We ran DFT-PBE on the (100) surface of SnSi2Ge3 in I-4m2 (8.2 Å film, hydrogen-capped) and found that its ionization energy is 4.41 eV. We ran HSE06@PBE on LiAgTe(110) surface in F4̄3m (4.6 Å thick film) and found that its ionization energy is 4.86 eV. When silicon replacing antimony (next to 6 Se) in a sheet of Sb₂Se₂Te (in-plane strain εxx = εyy = -1.6%, 7.14% Si) is calculated with hybrid DFT (HSE06) (remark: doubtful: differences from other cells or methods may come from unequal k-meshes, smearings or other settings), the ionization energy is 5.20 eV. When β-silicon nitride(0001) surface (7.3 Å thick film) is calculated with DFT-PBE, the ionization energy is 5.77 eV. We ran PBE+D3 on an isolated sheet of Bi₃SbTe₆ in Cm (2-layer) (remark: doubtful) and found that its ionization energy is 4.86 eV. We ran hybrid DFT (HSE06) on SnSiO₄(010) surface in Cmmm (9.7 Å thick film) and found that its ionization energy is 8.10 eV. We ran SCAN on an isolated sheet of SbAsN₂ and found that its ionization energy is 5.09 eV. We ran HSE06@PBE on indium phosphide(110) surface (16.6 Å thick film) and found that its ionization energy is 5.56 eV. In experiments on it, the ionisation energy is 5.69 eV (zincblende, (110) face, 300 K, photoemission). When a sheet of In2TeSe in P3m1 (1 layer) is calculated with HSE06@PBE (remark: doubtful), the ionization energy is 6.01 eV. We ran DFT-PBEsol on an isolated sheet of magnesium bromide and found that its ionization energy is 7.33 eV. When zinc selenide(110) surface (16.2 Å thick film) is calculated with LDA+U, the ionization energy is 6.04 eV. When it is measured, the ionisation energy is 6.82 eV ((110) face, photothreshold). We ran DFT-PBE on the (010) surface of InAlN2 in Pna21 (10.0 Å film) and found that its ionization energy is 5.45 eV. When AlSc₂N₃(001) surface in Immm (13.9 Å thick film) is calculated with DFT-PBE, the ionization energy is 3.38 eV. When an isolated sheet of antimony triiodide is calculated with DFT-PBE, the ionization energy is 6.35 eV. When Bi₃SbSeTe₅(010) surface in Cm (8.6 Å thick film) is calculated with PBE+D3, the ionization energy is 4.97 eV. When BSbO₄(110) surface in I4₁/amd (8.9 Å thick film) is calculated with DFT (LDA), the ionization energy is 8.39 eV.